Calculated properties

one added water molecule (whole or as two hydroxyls) in amorphous Ga-Zn oxide (Ga:Zn = 1:5), at a site beside a void where it rests at charge 0 as two hydroxyls, with O bonded to Ga at 1.83 Å, Zn at 1.89 Å, and O bonded to Zn at 1.97 Å, Zn at 2.07 Å by HSE06 (remark: a learned potential made the glass; not checked against measurements, and a related check on crystals missed; one site in one model; includes a lasting rearrangement of the glass) -> relative energy of the two-OH form (intact molecule taken as zero) -0.05 eV